Computed values

1. reaction Ni(tmeda)Cl2(g) + 2 AlH3(N(CH3)3)(g) → Ni(s) + 2 AlCl(g) + 2 N(CH3)3(g) + 2 C2H2(g) + 2 HCN(g) + 8 H2(g), tmeda: tetramethylethylenediamine: r²SCAN+rVV10//rev-vdW-DF2 (remark: this method missed its lab check, putting depositions too far uphill) reaction energy (electronic) 13.52 eV, ΔG_rxn (200 °C, each gas at 1 bar) 2.91 eV, ΔG_rxn (300 °C, each gas at 1 bar) 1.06 eV, ΔG_rxn (400 °C, each gas at 1 bar) -0.81 eV
2. reaction consuming 5 TiF4(g) and 32 SiHCl3(g) and releasing 9 SiCl4(g), 20 SiCl3F(g) and 16 H2(g) per Ti5Si3(s) formed: rev-vdW-DF2 (remark: this method missed its lab check, putting depositions too far uphill) reaction energy (electronic) -2.04 eV, ΔG_rxn (200 °C, each gas at 1 bar) -4.73 eV, ΔG_rxn (300 °C, each gas at 1 bar) -5.18 eV, ΔG_rxn (400 °C, each gas at 1 bar) -5.66 eV